Mo3Sb (Pm-3n); r²SCAN; volume: 16.5 Å³ per atom
lutetium cobaltite (P2₁/m); r2SCAN+U; formation energy: -2.59 eV per atom
La4NiN (Cmc21); r²SCAN; volume: 26.9 Å³ per atom
BaLuInTe₄ (barium lutetium indium telluride) (Pnma); r2SCAN+rVV10; density: 6.66 g/cm³; cohesive energy: 4.10 eV/atom